When the recoil ejection of Si from the surface of clean Si0.5Ge0.5(100) p(2x2) slab with tilted dimers (kick 50° from the outward normal at a random open azimuth to the Si atom, which has 3 Si-Ge bonds to the surface and lies 0.88 Å below the highest atom, 1.22 nm² cell at 0 K, one trajectory after a recoil of 7.029 eV) is calculated with r2SCAN molecular dynamics, the change in potential energy ΔU at t = 115.31 fs is 5.57 eV and the change in potential energy ΔU at t = 148.07 fs is 5.63 eV.

We ran DFT-HSE06 on Cu_{C} in cubic diamond (C) (charge -1, spin 1, about C2v symmetry, nucleus: C with 3 C at 1.47 to 1.50 Å and 1 Cu at 1.77 Å, 1.77 Å from the atom with the most spin, mean of 2 alike) and found that its ¹³C hyperfine tensor eigenvalue with the smallest absolute value is -0.01 MHz, its A(¹³C) principal value (second largest in magnitude) is -0.72 MHz, its ¹³C hyperfine tensor eigenvalue with the largest absolute value is 23.9 MHz and its part of the ¹³C hyperfine constant a_iso due to core-electron spin polarization is -9.24 MHz.

We ran ωB97X-D3(BJ) on gaseous ScCl3 and found that its dipole moment is 0.01 D.

We ran PBEsol on r2SCAN geometries on the Ru vacancy at the (10-12) coherent twin boundary in Ru [P6_3/mmc] (remark: not checked against measurements; the reference site may not be converged) and found that its ΔE_seg (smaller-volume site in the fault plane, negative = segregation favored) is -1.208 eV.

We ran PBEsol on rescaled r2SCAN geometries on a free-standing [100] nanowire (d = 0.48 nm) of RhAl [Pm-3m] (4 atoms per repeat, as Al2Rh2) and found that its largest local magnetic moment on any atom is 0.31 Bohr magnetons, its minimum local magnetic moment (negative if antiparallel to the largest) is 0.00 Bohr magnetons and its signed sum of atomic magnetic moments in the 4-atom cell is 0.62 Bohr magnetons.

We ran DFT-r2SCAN on an O atom (bonded to 2 In and 2 Zn; 2.74 Å from the defect) at interstitial H (charge -1; as a hydroxyl; nearest metals Zn at 2.3 Å, Zn at 2.4 Å, In at 2.7 Å, In at 2.7 Å and In at 3.1 Å) in amorphous oxide with a metal composition of In:Ga:Zn = 5:1:6 (remark: not checked against measurements; a learned potential made the glass; metals trap two of the electrons, and in HSE06 such forms are almost never as stable as charge +1; includes a lasting rearrangement of the glass; without the cell's charged background, about 0.2 eV higher per unit of positive charge; with the core hole its sign may differ) and found that its O 1s binding energy shift in the initial-state approximation, relative to the O mean in the pristine film is 0.23 eV and its defect-induced initial-state shift in the O 1s binding energy of the same atom is 0.12 eV.

We ran DFT-r2SCAN on tin-doped β-Ga2O3 (C2/m) at a doping level of 9.5×10²⁰ cm⁻³ (2.5% of the gallium sites) (periodic array of neutral dopants, site beside 6 O, at the undoped r2SCAN lattice, no spin-orbit coupling) (remark: not checked against measurements) and found that its root-mean-square matrix element for electron scattering by dopants, multiplied by the cell volume, at wavevector transfer 0.67 Å⁻¹ and 1.19 eV from the band edge is 81 eV Å³.

We ran PBEsol on HSE06 geometries on the V_{Hf}–V_{O} complex in HfZrO4 [Pc] (polar orthorhombic phase, Hf and Zr in alternate (001) planes, charge -3, spin 1/2, on the O site with 2 Hf and 1 Zr at a mean 2.11 Å, about C1 symmetry, nucleus: Hf with 6 O at 2.02 to 2.23 Å, 3.54 Å from the atom with the most spin) (remark: hardly checked against measurements for such a metal; the isotropic part lacks core polarization) and found that its ¹⁷⁷Hf Fermi contact hyperfine interaction is 108 MHz and its axial part (A∥ − A_iso)/2 of the ¹⁷⁷Hf hyperfine tensor is 10.2 MHz.

We ran RPBE-D3//r2SCAN+rVV10 on adsorbed CF2 on amorphous InGaZnO4 at an OH coverage of 6.9 groups per nm² (coverage 0.86 per nm², intact) (remark: not checked against measurements; one small patch, and a learned potential made the glass; the surface is metastable, as it has a lower form; a bond of the surface opens) and found that its adsorption energy (negative if bound) is -2.24 eV.

When the dissociation of adsorbed CH2C(CH)O into adsorbed CH2C(C)O and H on Rh(111) is calculated with harmonic transition-state theory on RPBE//rev-vdW-DF2, the log10(k_f/s⁻¹) at 200 °C is 12.6, the log10(k_f/s⁻¹) at 300 °C is 12.9, the log10(k_f/s⁻¹) at 400 °C is 13.1 and the 300 °C reverse rate constant per site at unit coverages, log10(k/s⁻¹) is 11.8.

When Ti(NH2)Br4 on N/Ti-terminated TiN(100) is calculated with optB88-vdW//rev-vdW-DF2 (remark: the same calculation in rev-vdW-DF2 missed its lab check), the ΔE_form (ref. Ti(s), HBr(g), NH3(g), H2(g)) is -9.48 eV.

We ran HSE06 (relaxed in HSE06) on O-site vacancy in amorphous quaternary In–Ga–Zn–O, In:Ga:Zn = 1:3:2 (168-atom sample no. 2) (remark: a learned potential made the glass; not checked against measurements) and found that its long-range migration enthalpy E_m from the ground-state site, q = +2 is 1.95 eV.

We ran dielectric-dependent range-separated hybrid r2SCAN on intralayer interstitial Sn in free-standing monolayer SnSe2 (1T phase) (remark: depends on the cell's size; the same atoms are lower as another defect; such values missed their lab check) and found that its trap level E_t − E_v (0/+) is 1.48 eV, its trap depth E_c − E_t (0/+) is 0.88 eV and its Fermi-level position of the +1/0 charge-state transition, with the vacuum level as zero is -5.57 eV.

We ran HISS on O-site vacancy in amorphous quaternary In–Ga–Zn–O, In:Ga:Zn = 1:2:1 (171-atom sample no. 6) (remark: a learned potential made the glass; not checked against measurements) and found that its long-range migration enthalpy E_m from the ground-state site, q = +2 is 1.61 eV.

When the gas-phase dissociative electron attachment e⁻ + AlCl2(AsH3) → AlCl2⁻ + AsH3 is calculated with B2GP-PLYP-D3(BJ)//ωB97X-D3(BJ) (remark: not checked against measurements), the thermochemical onset at 0 K is -1.80 eV.

When CO2(a) → CO(a) + O(a) on CoSi2(110)-Co/Si is calculated with harmonic transition-state theory on rev-vdW-DF2 (remark: this method missed its lab check on barriers), the log10(k_f/s⁻¹) at 200 °C is 9.9, the log10(k_f/s⁻¹) at 300 °C is 10.7, the log10(k_f/s⁻¹) at 400 °C is 11.2, the 300 °C reverse rate constant per site at unit coverages, log10(k/s⁻¹) is -4.5 and the log₁₀ of the surface reaction probability per collision from the gas phase at 300 °C is -0.4.

We ran optB88-vdW//rev-vdW-DF2 on the reaction 3 IrCp(CO)2(g) + 10 SiH2I2(g) → Ir3Si5(s) + 3 CpH(g) + 5 SiI4(g) + 6 CO(g) + 17/2 H2(g) (remark: this method missed its lab check, putting depositions too far uphill) and found that its reaction energy (electronic) is -1.86 eV, its reaction free energy ΔG(T = 200 °C, p_i = 1 bar for each gas) is -6.91 eV, its reaction free energy ΔG(T = 300 °C, p_i = 1 bar for each gas) is -7.88 eV and its reaction free energy ΔG(T = 400 °C, p_i = 1 bar for each gas) is -8.84 eV.

When a free-standing (011) film of 8 cation layers cut from polar orthorhombic (Pca21) HfO2 (polar axis c, with 1 × (O added as a peroxide) on each face per 37 Å² cell) is calculated with r2SCAN+rVV10 (remark: not checked against measurements), the ΔE_bulk of the parent phase relative to the m-phase (P21/c) is 44.8 meV per cation.

When a recoil event initiated on the carbon sublattice of SiC [P6_3mc] (4H polytype, on one of the polytype's inequivalent sites, bonded to 4 Si, 192-atom cell at 0 K, kicked along [0.59 -1 0.41 -0.04], 34° from pointing at a bonded neighbour, on a line that passes 0.4 Å from the C atom 3.0 Å ahead, one trajectory after a recoil of 29.7 eV) is calculated with RPBE on r2SCAN geometries (remark: not checked against measurements), the max. PE over trajectory frames (perfect lattice taken as zero) is 24.23 eV.

When a Ga atom (bonded to 4 O; 3.62 Å from the defect) at an O vacancy holding two H (charge +2; as one H on metal and a hydroxyl; the missing O was bonded to 3 Ga; nearest metals Ga at 1.6 Å, Ga at 2.0 Å, Ga at 2.3 Å, Zn at 3.1 Å and Ga at 3.2 Å) in amorphous Ga-Zn oxide (Ga:Zn = 2:1) is calculated with DFT-r2SCAN (remark: not checked against measurements; a learned potential made the glass; without the cell's charged background, about 0.2 eV higher per unit of positive charge; with the core hole its sign may differ), the Ga 1s binding energy shift in the initial-state approximation, relative to the Ga mean in the pristine film is -0.17 eV and the defect-induced initial-state shift in the Ga 1s binding energy of the same atom is 0.03 eV.

We ran rev-vdW-DF2 on the sublimation 1/2 Zn2(C8H18NO)2(Et)2(s) → ZnC10H23NO(g) (C8H18NO has SMILES CC(CN(C)C)C(C)(C)[O-]) (molecular crystal, space group P21/c, 2 formula units per primitive cell) (remark: this method missed its lab check on differences between like compounds; this functional's sublimation energies depend on the pseudopotentials) and found that its static-lattice sublimation energy is 148.8 kJ/mol and its Δ_subH at 298 K is 144.9 kJ/mol.

We ran rev-vdW-DF2 on the reaction MoOBr* → MoO* + Br* on Si-terminated hexagonal MoSi2(10-11) (remark: this method missed its lab check; the surface itself rearranges) and found that its transition-state energy relative to the adsorbed reactant is 0.97 eV.

When the C_{N}–H_{i} complex in beta-Si3N4 (charge -1, spin 1/2, on the N site with 3 Si at a mean 1.74 Å, about Cs symmetry, nucleus: H with 1 C at 1.11 Å, part of the defect, 4.66 Å from the atom with the most spin) is calculated with DFT-HSE06 (remark: this charge is never the stable one), the ¹H principal hyperfine coupling constant (smallest in magnitude) is 13.9 MHz, the ¹H A-tensor principal component of second-largest magnitude is 14.1 MHz and the largest-magnitude principal value of the ¹H hyperfine tensor is 16.6 MHz.

When an adlayer of Cp on Mo/N-terminated β-Mo2N(001) (1.62 nm² cell) is calculated with r2SCAN+rVV10//rev-vdW-DF2 (remark: not checked against measurements; a forced packing, past saturation; the program warned about an electronic state), the E_f per adsorbate at 4.3 nm⁻² (average, referenced to CH4(g) and H2(g)) is 5.31 eV and the E_f per adsorbate at 5.6 nm⁻² (average, referenced to CH4(g) and H2(g)) is 6.00 eV.

When the first intermediate in the aqueous cleavage of the Si-N bond of Si(NH2)2F-NHSiH3 (a cluster model of silicon nitride) by HF2⁻ (4 further explicit waters, etchant at 1 mol/L, associative path; at this point: adduct) is calculated with ωB97M-V/SMD//B3LYP-D4, the Si–N(leaving group) Wiberg bond index is 0.75, the charge of the central Si in Knizia's intrinsic atomic orbital scheme is 1.83 e and the IAO charge on the leaving N is -1.19 e.

We ran harmonic transition-state theory on RPBE//rev-vdW-DF2 on CH3CHCHC(CH3)O* → CH3CCHC(CH3)O* + H* on the Al-terminated RuAl(100) surface and found that its log10(k_f/s⁻¹) at 200 °C is 1.8, its log10(k_f/s⁻¹) at 300 °C is 3.9, its log10(k_f/s⁻¹) at 400 °C is 5.4, its 300 °C reverse rate constant per site at unit coverages, log10(k/s⁻¹) is 10.6 and its log₁₀ of the surface reaction probability per collision from the gas phase at 300 °C is -1.4.

When a surface W atom (bonded to 10 W, and to Cl of the adsorbate; level with the adsorbate-free surface's top heavy atom; one of 4 alike) beside reacted AlCl3 (split into AlCl (on W) and 2 × Cl (on W)) on clean W(110) surface (coverage 0.88 per nm²) is calculated with RPBE ΔSCF on r2SCAN+rVV10 geometries (remark: its lab check passed, but had no case like this; other products may be lower), the Fermi-referenced W 4f7/2 XPS binding energy calibrated to a single measured peak is 31.25 eV and the W 4f7/2 binding energy shift relative to the substrate peak is -0.14 eV.

We ran DFT-r2SCAN on the Ti_{Zr}–O_{i} complex in monoclinic ZrO2 (charge +2, C1 symmetry, local vibrational mode: the only one) (remark: its lab check passed, but had no case like this) and found that its harmonic vibrational frequency is 859 1/cm and its ω_harm (¹⁶O→¹⁸O at defect O) is 835 1/cm.

We ran r2SCAN on r2SCAN+rVV10 geometries on a surface Si atom (bonded to 3 Si, and to Al of the adsorbate; 0.1 Å above the adsorbate-free surface's top heavy atom) beside the adsorbed product of the step Si-H* + AlEt3 → Si-AlEt2* + C2H6 on Si(100)-(2×1), with one H on each dimer atom (coverage 0.85 per nm²) (remark: the product may have lower forms) and found that its ground-state QTAIM charge of Si is -0.44 e and its Bader charge on Si in the core-hole state, including the charge of the hole is -1.55 e.

We ran transition-state theory on HSE06-D3(BJ)//r2SCAN+rVV10 on the reaction MoF6 → MoF5* + F* at a full inhibitor layer of acetic acid (bound by AcOH + OH* → C2H3O2* + H2O; 3.4 per nm²) on a-SiO2 (4.1 OH/nm²) (1.45 nm² cell, gas at 10 Pa) (remark: not checked against measurements; an unconfirmed saddle; one patch of a glass that a learned potential made; the product can fall back, so it assumes a further step that takes 1 s; the slab has a lower form; with estimated vibrations) and found that its log10 of the site-normalized net reaction rate in s⁻¹ at 250 °C, with competing channels neglected is -14.0, its log10 of the site-normalized net reaction rate in s⁻¹ at 400 °C, with competing channels neglected is -14.0 and its log10 of the site-normalized net reaction rate in s⁻¹ at 550 °C, with competing channels neglected is -14.1.

When dissociative electron ionisation of an isolated SeF2 molecule giving neutral SeF, F⁺ and 2 outgoing electrons is calculated with r2SCAN-D4//ωB97X-D3(BJ) (remark: not checked against measurements), the thermochemical onset at 0 K is 21.09 eV.

When an Al atom (bonded to 6 O at 1.84 to 1.99 Å; at the interface) in a stack of non-crystalline HfO2 layer over a non-crystalline Al2O3 underlayer is calculated with PBEsol ΔSCF on HSE06 geometries (remark: atoms' shifts narrowly missed their lab check; one small model of the interface; the frozen core made Al's shifts 12% off in test molecules), the Al 2p core-level shift with respect to the mean binding energy in the a-Al2O3 interior is -0.47 eV, the initial-state Al 2p core-level shift with respect to the average line position inside the a-Al2O3 is -0.14 eV and the ΔBE(Al 2p) from final-state screening (vs. a-Al2O3 interior average) is -0.33 eV.